Calculated properties

a mean-field microkinetic model on RPBE//rev-vdW-DF2 (worse than guessing on published processes) gives thermal ALD of W on W(110) from WOF4, then NH3, then H2 (doses: 10 Pa for 2 s then 100 Pa for 10 s then 100 Pa for 10 s, with 5 s purges) (remark: this model missed its lab check; saturation is unsure, as dense layers rebuild the surface; etching; that may be false, as this functional puts deposition too far uphill; etching may be this functional's error) a net W loading per cycle at T = 400 °C of -0.22 atoms/nm².